Simulation summary

| Crystal | Symmetry | Case | Functional | Mean outward NN displacement Δr around the defect [angstrom] | Greatest distance moved by any host atom [angstrom] |
|---|---|---|---|---|---|
| Mg$_{3}$Zn$_{5}$S$_{5}$Se$_{3}$ | P3m1 | neutral Se vacancy defect (site 1 of 3), 64 atoms per supercell | r2SCAN | -0.273 | 0.696 |
| TaCo$_{6}$Al | P$\bar{6}$m2 | neutral Ta on the Co site (site 2 of 2), 24 atoms per supercell | r2SCAN | 0.070 | 0.273 |